Computed values

Crystal  Space group  System  Method  Remark  Result
MgZn<sub>5</sub>O<sub>6</sub>  R3  -  PBEsol  -  elastic stiffness constant C<sub>13</sub> 106.2 GPa; elastic stiffness constant C<sub>33</sub> 204.5 GPa; elastic stiffness constant C<sub>44</sub> 37.29 GPa; Hill-averaged Poisson ratio 0.369; aggregate compressional wave velocity V<sub>P</sub> 6.108 km s⁻¹; transverse sound velocity v<sub>t</sub> of the polycrystalline aggregate 2.785 km s⁻¹
ZrS  P4/nmm  -2.25% biaxial (001) strain at constant perpendicular cell length  revPBE  -  average DOS within approximately ±0.2 eV of the Fermi level 0.693 states/eV per atom; energy difference ΔE with respect to the unstrained lattice 20.66 meV/atom; average in-plane normal stress (+ tensile, − compressive) -8.002 GPa
γ-TiAl  P4/mmm  -1% uniaxial strain along [100]  PBEsol  -  average DOS within approximately ±0.2 eV of the Fermi level 0.898 states/eV per atom; ⟨v<sub>F</sub>⟩ 3.749 10⁵ m/s; energy difference ΔE with respect to the unstrained lattice 1.096 meV/atom; σ<sub>uniaxial</sub> (tensile > 0) -1.761 GPa
PbBiGaTe<sub>4</sub>  I-4m2  -  PET-MAD-S 1.6 (machine-learned potential)  -  formation energy from the elements -0.2 eV atom⁻¹
In<sub>2</sub>Ga<sub>2</sub>SeTe<sub>3</sub>  Fmm2  (001) in-plane biaxial strain of -1.2%  PBE  -  distance from Ga to its farthest first-shell neighbor 2.686 Å; (001) out-of-plane strain 0.739 %
HfTiOs<sub>2</sub>As<sub>2</sub>  Amm2  -  PBEsol  doubtful: it includes the strain energy of another functional's geometry  formation energy from the elements -0.5 eV atom⁻¹
Y<sub>3</sub>Ti<sub>3</sub>Al<sub>2</sub>C<sub>2</sub>  P4mm  -  PBE  -  volume per atom 19 Å³ per atom
Hf<sub>2</sub>Zr<sub>2</sub>N<sub>3</sub>  R3m  -  PET-OMat-S (machine-learned potential)  without LO-TO splitting  highest-frequency Γ mode without LO–TO splitting 531 1/cm
SrAl<sub>2</sub>Si<sub>2</sub>  P-3m1  under 1 GPa pressure  r2SCAN  -  volume per atom 22 Å³ per atom
WMoO6  P21  -  optB88-vdW  doubtful  directionally averaged hole effective mass (harmonic mean) 1.755 mₑ
Fe3Ni2  P4/mmm  -  EAM (force field)  -  volume per atom 11 Å³ per atom
InNa3S2  Pmmm  -  r2SCAN  -  volume per atom 28 Å³ per atom
NaCu<sub>3</sub>Cr<sub>2</sub>F<sub>12</sub>  Cmmm  -  PBE+U  -  formation energy from the elements -2.4 eV atom⁻¹
ordered In<sub>0.75</sub>Ga<sub>0.25</sub>N  Pm  (001) in-plane biaxial strain of -1%  PBEsol  doubtful: so small a gap may close between the k-points  calculated VBM–CBM gap 0.0 eV
ZrS<sub>2</sub>  Pca2<sub>1</sub>  -  PBEsol  -  lowest q = 0 optical phonon frequency ν<sub>opt</sub> (minus sign if imaginary) 86.06 1/cm
Cu<sub>3</sub>PAs  Pmm2  -  WC  doubtful: it includes the strain energy of another functional's geometry  formation energy from the elements 0.1 eV atom⁻¹
BiFeO3  Pm-3m  -  r2SCAN  doubtful: it includes the strain energy of another functional's geometry  formation energy from the elements -1.2 eV atom⁻¹
omeiite (OsAs<sub>2</sub>)  Pnnm  -  HSEsol  -  calculated minimum vertical band gap 1.605 eV
AgTl  P4/mmm  on the lattice of AgCd  LDA  -  average DOS within approximately ±0.2 eV of the Fermi level 0.318 states/eV per atom; G<sub>Hill</sub> 12.48 GPa; modulus of elasticity (Hill average) 36.51 GPa; elastic stiffness constant C<sub>11</sub> 193.3 GPa; elastic stiffness constant C<sub>12</sub> 155.0 GPa; elastic stiffness constant C<sub>13</sub> 182.6 GPa
Mg<sub>5</sub>S<sub>2</sub>Se<sub>2</sub>Te  I-4m2  -  PET-OMat-S (machine-learned potential)  without LO-TO splitting  highest-frequency Γ mode without LO–TO splitting 344 1/cm
YPt<sub>2</sub>PbP  P4/nmm  -  PBEsol  -  formation energy from the elements -0.6 eV atom⁻¹
Na<sub>2</sub>LiS<sub>3</sub>  Amm2  -  PBEsol  -  volume per atom 20 Å³ per atom
ordered Ga<sub>0.5</sub>Al<sub>0.5</sub>N  P3m1  -  PBE  doubtful: it includes the strain energy of another functional's geometry  formation energy from the elements -0.9 eV atom⁻¹
CV<sub>2</sub>  P-3m1  (0001) in-plane biaxial strain of +0.75%  PBEsol  without LO-TO splitting  highest-frequency Γ mode without LO–TO splitting 694 1/cm
Bi2SSeTe  R3m  -  PBE+D3(BJ)  -  formation energy from the elements -0.4 eV atom⁻¹
Sr<sub>2</sub>SiMnO<sub>6</sub>  P-3m1  -  CHGNet 0.3.0 (machine-learned potential)  not the ground state; without LO-TO splitting  highest-frequency Γ mode without LO–TO splitting 723 1/cm
tetragonal PbO  -  (001) in-plane biaxial strain of -1.5%  r²SCAN+D3(BJ)  -  energy difference ΔE with respect to the unstrained lattice 3.610 meV/atom; average in-plane normal stress (+ tensile, − compressive) -1.990 GPa
ordered AlP<sub>0.75</sub>As<sub>0.25</sub>  P-4m2  (001) in-plane biaxial strain of +0.75%  PBE  -  volume per atom 22 Å³ per atom
CdS  P6<sub>3</sub>mc  lattice parameters set to CdSe values  PBEsol  -  lowest q = 0 optical phonon frequency ν<sub>opt</sub> (minus sign if imaginary) 50.36 1/cm
Hg5Se2Te3  Cm  -  r2SCAN  -  density 7.742 g cm⁻³; mean nearest-neighbour distance 2.744 Å; lattice parameter along the a axis 15.08 Å; b 4.556 Å; c-axis lattice parameter 11.11 Å; β angle of the conventional unit cell 119.9 deg
Al<sub>2</sub>CO  P-6m2  under 6 GPa pressure  PBEsol  -  volumetric strain -3.112 %
low-temperature Li<sub>3</sub>AsO<sub>4</sub>  -  +2.4% [001] uniaxial strain  SCAN  -  effective mass of electrons 0.60 mₑ